[a mean-field microkinetic model on r2SCAN+rVV10//rev-vdW-DF2 (worse than guessing on published processes)] ruthenium thermal ALD on the Ru(0001) surface by alternating Ru(TMM)(CO)3 and O3 pulses, doses: 10 Pa for 2 s then 100 Pa for 10 s, with 5 s purges, tmm: trimethylenemethane (remark: this model missed its lab check; the model has no sink for the precursor's carbon, so any that stays limits growth; no sign that the precursor is stable): ALD process window, max. temperature (50–400 °C scanned) = 400 °C
[a mean-field microkinetic model on r2SCAN+rVV10//rev-vdW-DF2 (worse than guessing on published processes)] thermal atomic layer deposition of Ir on Ir(211) from Ir(acac)(CO)2 and N2H4, with the metal precursor dosed first, doses: 10 Pa for 2 s then 100 Pa for 10 s, with 5 s purges, acac: acetylacetonate (remark: this model missed its lab check; every site acts as a step edge in the model; the precursor already loosens a ligand as it lands; the model has no sink for the precursor's carbon, so any that stays limits growth; no sign that the precursor is stable): ALD process window, max. temperature (50–400 °C scanned) = 400 °C
[a mean-field microkinetic model on rev-vdW-DF2 (worse than guessing on published processes)] Rh(EtCp)(chd)/H2 thermal ALD process for Rh on Rh(111), doses: 10 Pa for 2 s then 100 Pa for 10 s, with 5 s purges, chd: 1,3-cyclohexadiene (remark: this model missed its lab check; the model has no sink for the precursor's carbon, so any that stays limits growth; no sign that the precursor is stable; the precursor may go on decomposing, so the real window may end far lower; the film may be impure): ALD process window, max. temperature (50–400 °C scanned) = 400 °C